First-principles data

1. Na3Ce2AcTe6 in C2/m: r2SCAN+rVV10 volume per atom 34 Å3/atom
2. Cr$_{2}$NiRu in I4/mmm: r²SCAN electric field gradient V$_{zz}$ at Cr -0.26 ×10²¹ V/m², EFG asymmetry parameter η at the Cr site 0.00, magnitude of the Cr quadrupole coupling constant 0.941 MHz, highest ν$_{NQR}$(Cr) 0.471 MHz, electric field gradient V$_{zz}$ at Ni 1.78 ×10²¹ V/m², EFG asymmetry parameter η at the Ni site 0.00
3. La$_{5}$Sn$_{2}$As in I4/mcm: r²SCAN bulk modulus B$_{0}$ 45 GPa
4. La$_{2}$MgWO$_{6}$ in P-1: r2SCAN+U CBM effective mass 5.00 m_e